Simulation summary

When MoFe<sub>2</sub>GaN (space group P4/mmm, No. 123) is calculated with DFT (r2SCAN), the number of electrons in occupied 4d states per Mo atom is 5.2, the DOS-weighted average of E − E<sub>F</sub> over occupied Mo 4d states is -3.08 eV, the number of electrons in occupied 3d states per Fe atom is 6.7, the DOS-weighted average of E − E<sub>F</sub> over occupied Fe 3d states is -2.64 eV, the number of electrons in occupied 4s states per Ga atom is 1.2 and the DOS-weighted average of E − E<sub>F</sub> over occupied Ga 4s states is -7.75 eV.
We ran r2SCAN+rVV10 on Er7FeI12 (space group R-3) and found that its number of electrons in occupied 5d states per Er atom is 2.1, its number of electrons in occupied 3d states per Fe atom is 6.9, its occupied Fe 3d band centre relative to the VBM is -1.37 eV, its number of electrons in occupied 5p states per I atom is 5.3 and its occupied I 5p band centre relative to the VBM is -4.33 eV.
When RbBeScTe<sub>3</sub> (space group Cmcm, No. 63) is calculated with r2SCAN+rVV10, the number of electrons in occupied 4p states per Rb atom is 6.0, the occupied Rb 4p band centre relative to the VBM is -11.56 eV, the number of electrons in occupied 3d states per Sc atom is 1.7, the occupied Sc 3d band centre relative to the VBM is -2.39 eV, the number of electrons in occupied 5s states per Te atom is 1.7 and the occupied Te 5s band centre relative to the VBM is -10.84 eV.
When Ti<sub>4</sub>Nb<sub>4</sub>Zn (space group I4/mmm, No. 139) is calculated with DFT (r2SCAN), the number of electrons in occupied 3d states per Ti atom is 2.9, the DOS-weighted average of E − E<sub>F</sub> over occupied Ti 3d states is -1.14 eV, the number of electrons in occupied 4d states per Nb atom is 4.5, the DOS-weighted average of E − E<sub>F</sub> over occupied Nb 4d states is -1.58 eV, the number of electrons in occupied 3d states per Zn atom is 9.9 and the DOS-weighted average of E − E<sub>F</sub> over occupied Zn 3d states is -7.05 eV.
We ran DFT (r2SCAN) on Yb<sub>2</sub>OS<sub>2</sub> (space group P2<sub>1</sub>/c, No. 14) and found that its number of electrons in occupied 5d states per Yb atom is 1.6, its DOS-weighted average of E − E<sub>F</sub> over occupied Yb 5d states is -3.89 eV, its number of electrons in occupied 4f states per Yb atom is 13.2, its DOS-weighted average of E − E<sub>F</sub> over occupied Yb 4f states is -1.77 eV, its number of electrons in occupied 2p states per O atom is 4.9 and its DOS-weighted average of E − E<sub>F</sub> over occupied O 2p states is -3.28 eV.
When Ni<sub>6</sub>PtSb (space group P-6m2, No. 187) is calculated with DFT (r2SCAN), the number of electrons in occupied 3d states per Ni atom is 8.9, the DOS-weighted average of E − E<sub>F</sub> over occupied Ni 3d states is -2.01 eV, the number of electrons in occupied 5d states per Pt atom is 9.0, the DOS-weighted average of E − E<sub>F</sub> over occupied Pt 5d states is -3.83 eV, the number of electrons in occupied 5s states per Sb atom is 1.6 and the DOS-weighted average of E − E<sub>F</sub> over occupied Sb 5s states is -11.02 eV.
When Ba<sub>4</sub>RhGa<sub>3</sub> (space group Pmm2, No. 25) is calculated with DFT (r2SCAN), the number of electrons in occupied 5p states per Ba atom is 5.9, the DOS-weighted average of E − E<sub>F</sub> over occupied Ba 5p states is -14.16 eV, the number of electrons in occupied 4d states per Rh atom is 8.7, the DOS-weighted average of E − E<sub>F</sub> over occupied Rh 4d states is -1.94 eV, the number of electrons in occupied 4s states per Ga atom is 1.4 and the DOS-weighted average of E − E<sub>F</sub> over occupied Ga 4s states is -5.99 eV.
When Ti<sub>6</sub>InGa (space group P-6m2, No. 187) is calculated with DFT (r2SCAN), the number of electrons in occupied 4s states per Ga atom is 1.2, the DOS-weighted average of E − E<sub>F</sub> over occupied Ga 4s states is -6.67 eV, the number of electrons in occupied 4p states per Ga atom is 2.7 and the DOS-weighted average of E − E<sub>F</sub> over occupied Ga 4p states is -2.36 eV.